Simulation summary

Within HSE06@PBE, SnSi3O8 (C2) (+3% biaxial strain in the (001) plane) (remark: doubtful: the cell's symmetry or starting geometry may have kept it from a lower structure) is found to have a calculated band gap of 5.40 eV. Within DFT (r2SCAN), Rb4RuO4 (C2/m) is found to have a formation energy of -1.39 eV per atom. ordered LaTa₀.₅Nb₀.₅O₄ (C2) ((100) biaxial strain, ε = +0.8%) was studied in DFT (r2SCAN) (remark: doubtful), where its hole mass (harmonic mean over directions) equals 1.852 m_e. Np₂Pt₂In intermetallic (P4/mbm) was studied in LDA (VWN) (remark: not the ground state), where its magnetic moment equals 1.44 μB per atom. La₅RuSe₄ (lanthanum ruthenium selenide) (I4/m) was studied in PET-OMat-S (machine-learned potential), where its formation energy equals -1.62 eV per atom. SnZn₄SeTe₄ (I4/mmm) was studied in DFT (PBEsol), where its formation energy equals -0.22 eV per atom. yttrium monocarbide (Cmcm) was studied in HISS, where its density of states within about 0.2 eV of the Fermi level equals 0.305 states/eV per atom and its mean Fermi velocity equals 5.789 10⁵ m/s. Within DFT (r2SCAN), elemental silver (I4/mmm) is found to have a density of 10.27 g/cm³, a mean distance to the nearest neighbour of 2.834 Å, a lattice constant a of 3.358 Å, a lattice constant c of 3.093 Å and a mean distance from the Ag site to its 10 nearest neighbours of 2.885 Å. Experimentally, Ag (cubic close-packed, Fm-3m) has a density of 10.5 g/cm³. Within DFT (r2SCAN), CsLaS2 (R-3m) (+1.6% biaxial strain in the (11-20) plane, other dimensions held) is found to have a mean distance to the nearest neighbour of 3.105 Å, a shortest distance from La to its first shell of neighbours of 2.938 Å and a longest distance from La to its first shell of neighbours of 2.957 Å. Within PET-OMAD-S (machine-learned potential), AgIn intermetallic (Pm-3m) is found to have a volume of 20.1 Å³ per atom. Within DFT (r2SCAN), TlCdSbBr₆ (P312) is found to have a formation energy of -0.99 eV per atom. Within r²SCAN+rVV10, SnC₂N₂Se₂ (P-1) (at 1 gigapascals) is found to have a volume of 19.9 Å³ per atom. Within DFT (r2SCAN), CaSnS₂ (calcium tin sulfide) (Fd-3m) is found to have a density of 3.805 g/cm³, a mean distance to the nearest neighbour of 2.878 Å and a lattice constant a of 11.59 Å. Within hybrid DFT (HSE06), Ba2Ca2SbBiSe (I4mm) is found to have a formation energy of -1.41 eV per atom. Co₄NiCu₅ intermetallic (P3m1) was studied in MACE-MPA-0 (machine-learned potential), where its volume equals 11.4 Å³ per atom. Within vdW-DF-cx, WFeIr6 (P4/mmm) is found to have a density of states within about 0.4 eV of the Fermi level of 0.706 states/eV per atom and a largest spin moment on one atom of 2.916 μB. 15R-carborundum (+0.8% [1-100] uniaxial strain) was studied in MEAM (force field), where its energy relative to the unstrained cell equals 0.743 meV/atom and its uniaxial stress, positive in tension equals 2.871 GPa. Within MS0, Ti₄MnCu₃ intermetallic (P4/mmm) is found to have a density of states within about 0.2 eV of the Fermi level of 0.673 states/eV per atom, a spin polarisation near the Fermi level of -1.11 % and a largest spin moment on one atom of 0.800 μB. Within DFT (r2SCAN), Nb₂TaMo₆ intermetallic (C2/m) (-3% [100] uniaxial strain) is found to have a density of states within about 0.2 eV of the Fermi level of 0.482 states/eV per atom, an energy relative to the unstrained cell of 11.96 meV/atom and a uniaxial stress, positive in tension of -7.889 GPa. C₁₀H₂F₂O₂S₂ (C2/c) was studied in HSE06+D3, where its calculated smallest direct gap equals 1.961 eV and its hole mass (harmonic mean over directions) equals 4.780 m_e. spinel MgNi₂O₄ was studied in r²SCAN+rVV10, where its density of states within about 0.4 eV of the Fermi level equals 0.454 states/eV per atom, its spin polarisation near the Fermi level equals 99.95 % and its largest spin moment on one atom equals 0.957 μB. Within PET-OMat-S (machine-learned potential), CeRhNiSnSb (P4/nmm) is found to have a bulk modulus of 100 GPa. Within DFT (r2SCAN), MoCu5 (Cmmm) (remark: doubtful: it includes the strain energy of another functional's geometry) is found to have a formation energy of 0.26 eV per atom. ordered In₀.₂₅Sc₀.₇₅N (Imm2) was studied in revTPSS, where its formation energy equals -1.31 eV per atom. Within vdW-DF-C09, InMnGaCl₆ (indium manganese gallium chloride) (P312) (ferromagnetic (10-11) planes stacked antiferromagnetically) is found to have a largest spin moment on one atom of 4.437 μB. LaZnIn (P63mc) was studied in DFT (r2SCAN), where its formation energy equals -0.61 eV per atom. Within hybrid DFT (HSE06), KTlInF₇ (potassium thallium indium fluoride) (Imma) (Imm2 ordering, 0% unlike pairs) is found to have a calculated band gap of 4.72 eV. Within DFT-LDA, RbNa₂Au₃BiP (R3m) is found to have a formation energy of -0.32 eV per atom. Within DFT (r2SCAN), Cs₂NaFeI₆ (cesium sodium iron iodide) (P-3m1) is found to have a largest spin moment on one atom of 3.822 μB. Within mBEEF, Mo₂Au intermetallic (I4/mmm) (at 10 gigapascals) is found to have a density of states within about 0.2 eV of the Fermi level of 0.629 states/eV per atom and a mean Fermi velocity of 6.034 10⁵ m/s. K2TaAlO6 (Fm-3m) (-4.5% uniaxial strain along [001]) was studied in PET-OMat-S (machine-learned potential), where its volume equals 12.1 Å³ per atom. Within hybrid DFT (HSE06), RhPtCuAl6 (P4mm) is found to have a density of states within about 0.2 eV of the Fermi level of 0.329 states/eV per atom.